Simulation summary

Compound  Case  Theory  Length of the Al-H bond being cleaved [Å]  Mayer bond order (MBO) of the Al–H bond being broken  C···H separation in the nascent bond [Å]  MBO of the forming C–H bond
transition structure for forming Al(CH3)2 and CHF3 from AlH(CH3)2 and CF3 by gas-phase abstraction  on the S = 1/2 spin surface  ωB97X-D3(BJ)  1.77  0.59  1.56  0.39